Task: estimate the r²SCAN result for the (230) surface of GaIn3N4 (Pmn2_1).
Answer: E_surf 1.59 J m-2